Computed values

## AuZrAsO₅ (C2/c, No. 15)
GGA-PBEsol results
mean atomic volume: 14.7 Å³/atom

## Nb₅VIn₂ (I4/mmm, No. 139)
WC results
mean atomic volume: 17.8 Å³/atom